Simulation summary

- subsurface interstitial H under the Ni/Si-terminated NiSi(111) surface, axes b < a < c, the most weakly bound atom of an adsorbed layer of 10.4 H atoms/nm² (8 per cell), with the others left on the surface, most stable site up to 2.15 Å deep: rev-vdW-DF2 perpendicular height of hydrogen measured from the outermost atoms of the clean surface -0.83 Å, closest hydrogen–nickel contact distance 1.62 Å, nearest-neighbor H–H distance between this atom and the rest of the layer 2.23 Å, net Bader charge of H -0.23 e
- Rh(111) with one Rh atom 2.2 Å below the surface replaced by H, H sits at the side of the vacancy, whose formation is included: rev-vdW-DF2 perpendicular height of hydrogen measured from the outermost atoms of the clean surface -1.00 Å, H displacement from the ideal lattice site 1.15 Å, closest hydrogen–rhodium contact distance 1.81 Å, net Bader charge of H -0.04 e, maximum host-atom displacement Δr_max 0.08 Å